Simulation summary

At the r²SCAN with a full core hole level, an O atom (neighbours Ga at 1.85 Å (which has 4 O), Ga at 1.89 Å (4 O), In at 2.15 Å (6 O); 2.51 Å from the defect) at an O vacancy (charge +2; the missing O was bonded to 2 Ga and 1 Zn; nearest metals Zn at 1.6 Å, Ga at 2.3 Å, Ga at 2.3 Å, Ga at 2.6 Å and Ga at 3.2 Å) in non-crystalline InGaZnO<sub>4</sub> (remark: such values missed their lab check; a learned potential made the glass) shows an O K-edge absorption onset shift relative to the same atom without the defect of 0.07 eV and a ΔE<sub>centroid</sub> (O K-edge XAS, relative to the same atom without the defect) of -0.33 eV.